{"formula": "fluorinated monoclinic HfO2(-111), with 18.3 F per nm²", "case": "one impact of a neutral 25 eV Cl atom, incident along the normal, aimed at a point 0.1 Å from the highest Hf atom, on a line that passes 0.54 Å from F 1.8 Å above the top and 0.10 Å from Hf at the top, slab at 0 K, depths below the host's highest atom, negative above it", "xc": "r²SCAN molecular dynamics", "remark": "one trajectory, not a mean", "E_kin,slab(t = 0.8 fs) [eV]": 0.00, "E_kin,slab(t = 6.2 fs) [eV]": 0.00, "E_kin,slab(t = 11.6 fs) [eV]": 0.01, "E_kin,slab(t = 17.3 fs) [eV]": 0.64, "E_kin,slab(t = 21.1 fs) [eV]": 3.49, "E_kin,slab(t = 25.4 fs) [eV]": 10.65}